Simulation summary

compound & symmetry & case & expt. & functional & remark & result \\
\hline
ThSi2-type yttrium disilicide & - & - & a = 4.04, c = 13.42 Å (alpha-ThSi2 type) & r2SCAN & - & lattice constant a 3.986 Å; lattice constant c 14.49 Å \\
monoclinic Ge$_{5}$Si$_{2}$ & Cm & boron dopant on a silicon site (site 3 of 4), on 1 of 12 sublattice sites & - & r2SCAN & - & lattice constant a 6.815 Å; lattice constant b 3.934 Å; lattice constant c 22.57 Å; mean distance from the doped site to its 4 nearest neighbours 2.131 Å; change in volume per atom -2.065 % \\
hexagonal aluminum antimonide & P6$_{3}$/mmc & - & AlSb (F-43m): density = 4.26 g/cm³ (300 K) & r2SCAN & - & lattice constant a 4.141 Å; lattice constant c 6.299 Å; density 5.282 g/cm³; mean distance to the nearest neighbour 2.863 Å; mean distance from Sb to its 6 nearest neighbours 2.863 Å \\
orthorhombic Ca$_{2}$AgGa$_{3}$Ge$_{4}$ & C222 & lithium dopant on a gallium site (4-fold site), on 1 of 9 sublattice sites & - & PBEsol & doubtful: the k-mesh, or the interpolation on it, may be too coarse & lattice constant a 6.325 Å; lattice constant b 6.183 Å; lattice constant c 10.33 Å \\
Mg3ZnSn2O8 & Imm2 & - & - & HSE06 & - & lattice constant a 6.030 Å; lattice constant b 6.210 Å; lattice constant c 8.595 Å \\
monoclinic Sr$_{2}$RuCoO$_{6}$ & C2/m & - & - & r2SCAN & - & lattice constant a 9.596 Å; lattice constant b 5.485 Å; lattice constant c 5.546 Å \\
cubic ZrNbW$_{4}$ & F$\bar{4}$3m & scandium dopant on a zirconium site, on 1 of 4 sublattice sites & - & r2SCAN & - & lattice constant a 7.547 Å; mean distance from the doped site to its 16 nearest neighbours 3.156 Å; change in volume per atom -0.247 % \\
SrGeP2O8 & C2/m & Pb substituting for Ge, 1 in 4 & - & r2SCAN & - & lattice constant a 7.951 Å; lattice constant b 5.151 Å; lattice constant c 7.438 Å; mean distance from the doped site to its 6 nearest neighbours 2.125 Å; change in volume per atom 3.704 % \\
HgZn2Te3 & Cm & - & - & r2SCAN & - & lattice constant a 16.47 Å; lattice constant b 4.407 Å; lattice constant c 10.56 Å \\
AuCuTeSe3 & P21/m & Sb substituting for Te, 1 in 4 & - & r2SCAN & - & lattice constant a 4.613 Å; lattice constant b 7.668 Å; lattice constant c 8.306 Å; mean distance from the doped site to its 3 nearest neighbours 2.648 Å; change in volume per atom -0.786 % \\
A15 Nb$_{3}$Pt & - & nickel dopant on a platinum site, on 1 of 8 sublattice sites & - & r2SCAN & - & lattice constant a 5.160 Å; mean distance from the doped site to its 12 nearest neighbours 2.844 Å; change in volume per atom -0.653 % \\
Pb5SnS3Se3 & P3m1 & Sb substituting for S (site 1 of 3), 1 in 9 & - & r2SCAN & - & lattice constant a 4.281 Å; lattice constant c 21.15 Å; mean distance from the doped site to its 6 nearest neighbours 3.074 Å; change in volume per atom 0.968 % \\
orthorhombic Ca$_{2}$Rh$_{4}$NiB$_{4}$ & Fmmm & copper dopant on a rhodium site (site 1 of 2), on 1 of 12 sublattice sites & - & r2SCAN & - & lattice constant a 5.432 Å; lattice constant b 9.460 Å; lattice constant c 11.14 Å; mean distance from the doped site to its 4 nearest neighbours 2.197 Å; change in volume per atom -0.129 % \\
orthorhombic lanthanum aluminate & Imma & germanium dopant on an aluminum site, 25% Ge doping & - & r2SCAN & - & lattice constant a 5.378 Å; lattice constant b 7.622 Å; lattice constant c 5.378 Å; mean distance from the doped site to its 6 nearest neighbours 1.887 Å; change in volume per atom 1.073 % \\
monoclinic Zr$_{2}$TaSe$_{5}$Te & Cm & - & - & r²SCAN+D3(BJ) & - & lattice constant a 19.29 Å; lattice constant b 3.698 Å; lattice constant c 6.370 Å; density 6.476 g/cm³; mean distance to the nearest neighbour 2.656 Å; β of the conventional cell 90.04 ° \\
tetragonal Rb$_{2}$WClBr$_{5}$ & I4mm & - & - & r2SCAN & - & lattice constant a 7.435 Å; lattice constant c 10.30 Å \\
Pd$_{2}$AuIn$_{2}$ & - & (100)-oriented film, film thickness ~11 Å, plane indexed on the ordered lattice & - & PBEsol & - & lattice constant a 3.273 Å; lattice constant b 7.372 Å; mean distance to the nearest neighbour 2.726 Å; height between the outermost atoms 9.707 Å \\
orthorhombic Ba$_{2}$TaAs$_{3}$ & Cmcm & - & - & r2SCAN & - & lattice constant a 12.97 Å; lattice constant b 9.179 Å; lattice constant c 5.783 Å; density 6.566 g/cm³; mean distance to the nearest neighbour 2.798 Å; shortest distance between two atoms 2.461 Å \\
tetragonal Sc$_{2}$InN$_{3}$ & P4/nmm & silicon dopant on a nitrogen site (next to 1 In and 5 Sc), 8.33% Si doping & - & PBEsol & - & lattice constant a 3.238 Å; lattice constant c 14.39 Å; mean distance from the doped site to its 6 nearest neighbours 2.529 Å; change in volume per atom 7.707 % \\
Mg4Rh7As6 & Im-3m & Cu substituting for Mg, 1 in 8 & - & r2SCAN & - & lattice constant a 8.063 Å; mean distance from the doped site to its 12 nearest neighbours 2.843 Å; change in volume per atom -0.819 % \\
tetragonal Y$_{2}$RuNi & P4/mmm & calcium dopant on an yttrium site, on 1 of 16 sublattice sites & - & r2SCAN & - & lattice constant a 3.404 Å; lattice constant c 6.675 Å; mean distance from the doped site to its 8 nearest neighbours 2.986 Å; change in volume per atom -0.075 % \\
Ag2Cr2O7 & C2/m & Ca substituting for Ag, 1 in 6 & - & r2SCAN & - & lattice constant a 7.308 Å; lattice constant b 9.101 Å; lattice constant c 4.901 Å; mean distance from the doped site to its 6 nearest neighbours 2.338 Å; change in volume per atom 0.382 % \\
PbF$_{3}$ & - & (001)-oriented film, around 9 Å in thickness & - & PBEsol & - & lattice constant a 6.347 Å; mean distance to the nearest neighbour 2.105 Å; height between the outermost atoms 8.406 Å \\
tetragonal ordered Cd$_{0.8}$Zn$_{0.2}$S & I$\bar{4}$ & arsenic dopant on a sulfur site (next to 4 Cd), on 1 of 15 sublattice sites & - & r2SCAN & - & lattice constant a 9.217 Å; lattice constant c 5.729 Å; mean distance from the doped site to its 4 nearest neighbours 2.612 Å; change in volume per atom 0.839 % \\